DFT results

Crystal, Symmetry, System, Method, "Calculated smallest direct gap from G₀W₀, neglecting the electron–hole interaction [eV]"
CaNb2O6, Pbcn, gap: G0W0, G0W0@r2SCAN, 5.90
cotunnite (PbCl2), Pnma, gap: G0W0, G0W0@r2SCAN, 5.77
KSrVO₄, Pnma, gap: G0W0, G0W0@r2SCAN, 6.63